Crystal & Space group & System & Method & Computed bandgap energy [eV] \\
\hline
rhombohedral Au$_{3}$K$_{3}$P$_{2}$ & R-3m & - & LC-ωPBE+SOC & 5.33 \\
tetragonal Ag2CuTaTe4 & P-42m, #111 & at a pressure of 6 GPa & r2SCAN & 1.07 \\
tetragonal Bi$_{2}$KMg$_{4}$Sb & P4/mmm & +2.4% uniaxial strain parallel to [001] & LDA (VWN) & 0.64 \\
TiTa3V2N6 & R32 & - & BEEF-vdW & 0.00 \\
cubic GePtZr & F-43m & external pressure of 4.5 GPa & r2SCAN & 1.41 \\
cubic Fe$_{3}$Ge & Pm-3m & biaxially strained by -0.8% in the (001) plane & BLYP & 0.00 \\
orthorhombic Al$_{3}$AsInP$_{3}$ & Pmm2 & external pressure of 3 GPa & HSE06 & 2.07 \\
monoclinic BiO$_{3}$Sc & Cc & biaxially strained by -3% in the (001) plane & HSE06 & 3.91 \\